Relaxed structures from a DFT study of the aqueous cleavage of the Ge-Ge bond of GeH(OH)2-GeH3 (a cluster model of germanium) by water (helped by H3PO4); 3 further explicit waters

They can include metastable forms and fragments. Learned potentials proposed many of the starting structures.

The reactants' complex (2 Ge, 17 H, 10 O and 1 P atoms, singlet), relaxed in B3LYP-D4 in a continuum of water:
30
pbc="F F F"
O -1.955 -0.02 -1.167
Ge -2.111 1.315 0.077
O -0.829 0.922 1.323
Ge -1.421 3.369 -1.018
O -1.815 -2.423 0.094
O 2.835 -0.882 -1.386
P 1.394 -0.819 -0.79
O 0.479 -0.309 -1.963
O 1.445 0.303 0.308
O 0.978 -2.151 -0.257
O -1.402 -1.358 2.672
O 1 -2.587 2.448
O 3.797 1.291 -2.423
H -2.061 -0.914 -0.74
H -3.472 1.135 0.772
H -0.847 -2.444 -0.071
H 0.011 3.16 -1.535
H -2.377 3.661 -2.185
H -1.461 4.515 0.005
H 3.198 -0.021 -1.787
H 3.81 2.017 -1.778
H -1.874 -2.139 1.03
H -0.518 -1.806 2.743
H 0.542 0.556 0.732
H 3.231 1.612 -3.145
H 1.751 -2.111 2.834
H -1.089 0.149 1.891
H 1.076 -2.438 1.473
H -0.505 -0.171 -1.705
H -1.81 -1.413 3.549

The products' complex (2 Ge, 17 H, 10 O and 1 P atoms, singlet), relaxed in B3LYP-D4 in a continuum of water:
30
pbc="F F F"
O 0.91 -1.029 -2.087
Ge 1.967 -1.608 -0.787
O 1.28 -3.106 -0.045
Ge 1.023 2.866 -2.014
O -2.806 3.185 -1.386
O -2.795 1.283 0.376
P -1.66 0.211 0.293
O -0.351 0.971 0.73
O -2.09 -0.757 1.453
O -1.51 -0.462 -1.028
O 1.827 -0.429 0.558
O 1.736 -1.531 3.011
O -0.512 -2.76 1.931
H 0.007 -0.804 -1.738
H 3.382 -1.801 -1.313
H 1.292 -3.875 -0.637
H 2.088 2.047 -1.269
H -0.013 1.929 -2.65
H 0.317 3.815 -1.029
H 0.063 -2.992 1.156
H -3.493 3.842 -1.19
H -2.78 2.023 -0.321
H 1.701 3.703 -3.116
H -1.97 3.679 -1.359
H 1.883 -0.837 1.468
H 0.51 0.441 0.626
H 0.885 -1.997 2.853
H 1.542 -0.865 3.688
H -1.488 -1.56 1.61
H -0.941 -3.582 2.214

An intermediate (2 Ge, 17 H, 10 O and 1 P atoms, singlet), relaxed in B3LYP-D4 in a continuum of water:
30
pbc="F F F"
O 2.308 -0.992 0.38
Ge 0.721 -1.829 0.472
O -0.076 -1.208 1.958
Ge -2.824 -2.978 2.327
O -1.392 0.954 1.422
O 1.692 3.474 -1.49
P 1.205 2.203 -0.739
O 2.49 1.57 -0.088
O 0.156 2.575 0.258
O 0.698 1.206 -1.841
O -0.095 -1.092 -0.947
O -2.706 -0.481 -0.327
O 3.59 3.233 -3.216
H 2.983 -1.364 0.972
H 0.831 -3.344 0.413
H -0.859 -1.803 2.212
H -3.981 -2.94 3.426
H -3.016 -4.521 1.963
H -3.784 -2.464 1.136
H -0.761 1.617 0.935
H -0.817 0.164 1.725
H 2.45 3.353 -2.164
H 2.432 0.585 0.129
H -1.996 0.539 0.727
H -1.065 -0.957 -0.799
H 0.394 0.296 -1.5
H -3.156 -1.199 0.17
H -3.349 -0.148 -0.973
H 4.454 3.12 -2.786
H 3.475 2.432 -3.754
